First-principles data

## the gas-phase ion-pair formation e⁻ + IrCl(PF3) → Ir(PF3)⁺ + Cl⁻ + e⁻
r2SCAN-D4//ωB97X-D3(BJ) results
remark: not checked against measurements
minimum energy thermochemically required for the reaction at 0 K: 8.23 eV

## calcium interstitial in amorphous SiO2, charge +2, mean over cells' lowest sites
DFT-r2SCAN results
remark: a learned potential made the glass
q_Bader(Ca): 1.72 e
total spin magnetic moment: 0 μB

## Ga2O3 with an amorphous structure, Ga atom (bonded to 4 O; to 5 O without the defect; 3.61 Å from the defect) at an O vacancy holding one H (charge -1; as H on metal; the missing O was bonded to 3 Ga; nearest metals Ga at 1.1 Å, Ga at 1.6 Å, Ga at 2.5 Å, Ga at 3.1 Å and Ga at 3.4 Å)
LAK on r2SCAN geometries results
remark: such values missed their lab check; a learned potential made the glass; metals trap two of the electrons, and in HSE06 such forms are almost never as stable as charge +1
⁷¹Ga quadrupole coupling constant (C_Q): 11.3 MHz

## the gas-phase dissociative electron attachment e⁻ + nBu → nPr⁻ + CH2, parent molecule: butyl radical
PBE0-D3(BJ)//ωB97X-D3(BJ) results
remark: not checked against measurements
minimum energy thermochemically required for the reaction at 0 K: 4.34 eV

## reaction SbHCl(g) → SbCl(g) + H(g)
r2SCAN-D4//ωB97X-D3(BJ) results
remark: not checked against measurements
bond dissociation energy at 0 K: 2.49 eV

## fluorinated monoclinic ZrO2(-111), with 18.0 F per nm², ligand transfer F* + Hhfac → hfac* + HF, which hands hfac to a top Zr atom (originally bonded to 5 F and 3 O), 1.33 nm² cell
transition-state theory on ωB97M-V//r2SCAN+rVV10 results
remark: r2SCAN+rVV10 missed its lab check on barriers; a lower path may exist; the starting site has a lower form; the surface is metastable, as it has a lower form
lg(r/s⁻¹) per free surface site at 150 °C, starting from the gas at a pressure of 1 Torr: -5.3
lg(r/s⁻¹) per free surface site at 250 °C, starting from the gas at a pressure of 1 Torr: -4.4
lg(r/s⁻¹) per free surface site at 350 °C, starting from the gas at a pressure of 1 Torr: -3.7
log10 k_ads→TS (s⁻¹) at 150 °C, adsorbed state as reactant: -0.4
log10 k_ads→TS (s⁻¹) at 250 °C, adsorbed state as reactant: 2.1
log10 k_ads→TS (s⁻¹) at 350 °C, adsorbed state as reactant: 3.8

## gas-phase reaction PH2(tBu) → P(tBu) + H2
ωB97M-V//PBE0-D3(BJ) in PySCF results
remark: not checked against measurements
ΔH_298K for the reaction: 237.3 kJ mol⁻¹

## gaseous Mo(C11H14)(CO)3 (C11H14 has SMILES CC1Cc2ccccc2C1C), from the crystal with space group P212121, 4 formula units per primitive cell, hypothetical packing copied from the Cr analogue
rev-vdW-DF2 results
magnitude of the molecular dipole: 7.05 D
average Mo–C bond length: 2.234 angstrom

## amorphous In-Ga-Zn oxide (In:Ga:Zn = 4:1:1), Ga atom (bonded to 5 O; 3.85 Å from the defect) at interstitial H (charge -1; as H on metal; nearest metals In at 1.9 Å, In at 2.2 Å, In at 2.5 Å, In at 2.6 Å and Zn at 3.2 Å)
DFT-r2SCAN results
remark: not checked against measurements; a learned potential made the glass; usually not the lowest form at this charge; includes a lasting rearrangement of the glass; without the cell's charged background, about 0.2 eV higher per unit of positive charge; with the core hole its sign may differ
initial-state Ga 1s binding energy relative to the average for gallium in the defect-free film: -0.03 eV
Ga 1s binding energy shift in the initial-state approximation, relative to the same atom without the defect: -0.04 eV

## reaction Ir(CH2CHCH2)3(g) + 9 (CH3)2NNH2(g) → Ir(s) + 9 CH3NCH2(g) + 9 HCN(g) + 33/2 H2(g)
optB88-vdW//rev-vdW-DF2 results
remark: this method missed its lab check, putting depositions too far uphill
reaction energy (electronic): 14.23 eV
free energy of reaction, ΔG_r, at 200 °C and a partial pressure of 1 bar for each gas: -7.22 eV
free energy of reaction, ΔG_r, at 300 °C and a partial pressure of 1 bar for each gas: -10.73 eV
free energy of reaction, ΔG_r, at 400 °C and a partial pressure of 1 bar for each gas: -14.29 eV

## clean Cu(111), reaction MoCl5 → MoCl4* + Cl* at a full inhibitor layer of 3-hexyne (bound by hexyne → C6H9* + ½ H2; 2.7 per nm²), less one molecule per cell,, 1.48 nm² cell
r2SCAN+rVV10 results
remark: an unconfirmed saddle; the inhibitors move aside, over an unknown barrier
Bader net atomic charge of the reacting Cu at the saddle point: 0.12 e
Bader net atomic charge of the reacting Mo at the saddle point: 1.50 e
Bader net atomic charge of the reacting Cl at the saddle point: -0.58 e

## InGaZnO4 (amorphous, low density, 5.24 g/cm³), Zn atom (bonded to 4 O; to 3 O without the defect; 3.98 Å from the defect) at interstitial H (charge -1; as a hydroxyl; nearest metals Zn at 2.4 Å, Zn at 2.5 Å, Zn at 2.6 Å, In at 3.1 Å and Ga at 3.3 Å)
DFT-r2SCAN results
remark: not checked against measurements; a learned potential made the glass; metals trap two of the electrons, and in HSE06 such forms are almost never as stable as charge +1; includes a lasting rearrangement of the glass; without the cell's charged background, about 0.2 eV higher per unit of positive charge; with the core hole its sign may differ
initial-state Zn 1s binding energy relative to the average for zinc in the defect-free film: -0.30 eV
Zn 1s binding energy shift in the initial-state approximation, relative to the same atom without the defect: -0.10 eV

## surface reaction BH_ad → B_ad + H_ad on Rh(111) in the presence of 13.9 preadsorbed F per nm², 1.01 nm² cell
harmonic transition-state theory on RPBE//rev-vdW-DF2 results
remark: an adsorbed atom has sunk below the surface; only an estimate, as no saddle converged
log₁₀(k_−1/s⁻¹), reverse step, per site with θ = 1 for each reacting adsorbate, T = 300 °C: 5.6

## gas-phase reaction cyclo[C(CH3)(SiCl3)CHCHCHCH] → MeCp + SiCl3
a collision-limit estimate on ωB97M-V//PBE0-D3(BJ) with Lindemann falloff results
remark: not checked against measurements
log10 of the upper limit to the rate constant in s⁻¹ at 300 °C in 100 Pa of N2: -7.0

## gaseous CaMe2, name: dimethylcalcium
ωB97X-D3(BJ) results
Hirshfeld charge on Ca: 0.89 e
Hirshfeld group charge of each methyl ligand: -0.45 e

## gaseous Au(PF3)⁺, singlet, cation of: (trifluorophosphine)gold
ωB97X-D3(BJ) results
ZPVE: 0.304 eV
lowest vibrational frequency in the harmonic approximation: 176 cm-1
highest harmonic vibrational frequency: 1044 cm-1

## tetragonal (P42/nmc) HfO2:Ca with Ca at a cation-site fraction of 6.25% and compensating V_O at an O-site fraction of 3.12%, clamped to the polar phase's (001) plane at +2% biaxial strain, in its own lowest orientation, one quasi-random Hf30Ca2O62 cell
DFT-PBEsol results
remark: not checked against measurements; the tetragonal cell is distorted, and is tetragonal only on average
theoretical bandgap (counting any defect levels): 4.2 eV

## isolated Mo adatom on the bare GaAs(110) surface
rev-vdW-DF2 results
remark: the same calculation in r2SCAN+rVV10 missed its lab check on metal adatoms; it lies within the top layers, so is no ordinary adatom; functionals disagree on its spin
adatom adsorption energy, E_ads = E(slab+atom) − E(slab) − E(atom): -3.468 eV

## W(CH3)6 adsorbed on W(110)
rev-vdW-DF2 results
remark: this method missed its lab check on binding energies
adsorption Gibbs free energy ΔG_ads(T, p) at T = 200 °C and p = 10 Pa, harmonic approximation: 0.36 eV
adsorption Gibbs free energy ΔG_ads(T, p) at T = 300 °C and p = 10 Pa, harmonic approximation: 0.61 eV
adsorption Gibbs free energy ΔG_ads(T, p) at T = 400 °C and p = 10 Pa, harmonic approximation: 0.86 eV

## 2H-MoS2, hydrogen substitutional on sulfur (H_{S})
r2SCAN+rVV10 with HSE06 band edges results
remark: this method missed its lab check on levels
no-phonon line energy for hole trapping by the defect in charge state -1: 0.84 eV
reorganization energy for hole capture by the q = -1 defect: 0.10 eV
average vibrational quantum for hole capture by a center of charge -1: 35 meV
Huang–Rhys factor S (lower bound, hole capture, q = -1): 2.9
classical energy barrier for hole capture by multiphonon emission at charge -1: 1.39 eV
full width at half maximum of the emission band at room temperature for hole capture at charge -1: 0.18 eV

## CeCo4B4-type Rh4YB4, r2SCAN structure
r2SCAN+SOC results
product of bulk resistivity and electron mean free path for current along a, with constant mean free path: 13.1 ×10⁻¹⁶ Ω m²
ρ₀λ product along c (constant mean free path approximation): 17.6 ×10⁻¹⁶ Ω m²
product of bulk resistivity and electron mean free path ρ_0λ (constant λ, conductivity averaged over directions): 14.3 ×10⁻¹⁶ Ω m²

## amorphous InGaZnO_x (In/Ga/Zn molar ratio 5/1/3), O atom (bonded to 2 In, 1 Ga and 1 Zn; 3.61 Å from the defect) at interstitial H (charge -1; as a hydroxyl; nearest metals Zn at 2.3 Å, Zn at 2.6 Å, Zn at 2.6 Å, In at 2.7 Å and Ga at 3.0 Å)
DFT-r2SCAN results
remark: such values missed their lab check; a learned potential made the glass; it may ionize in a larger cell; metals trap two of the electrons, and in HSE06 such forms are almost never as stable as charge +1
¹⁷O quadrupole coupling constant (C_Q): 2.33 MHz
electric field gradient asymmetry parameter: 0.51

## amorphous In-Ga-Zn oxide (In:Ga:Zn = 2:1:2), O atom (bonded to 1 In, 1 Ga and 2 Zn; to 1 Ga and 2 Zn without the defect; 2.80 Å from the defect) at interstitial H (charge -1; as a hydroxyl; nearest metals Zn at 2.4 Å, In at 2.5 Å, Zn at 2.7 Å, Zn at 2.7 Å and In at 2.9 Å)
LAK on r2SCAN geometries results
remark: such values missed their lab check; a learned potential made the glass; metals trap two of the electrons, and in HSE06 such forms are almost never as stable as charge +1; includes a lasting rearrangement of the glass; the sign means little, as η is near 1
¹⁷O quadrupole coupling constant (C_Q): -2.69 MHz

## gaseous CrOCl3⁻, anion of: trichlorooxochromium
ωB97M-V//ωB97X-D3(BJ) results
ground-state spin multiplicity (2S + 1): 3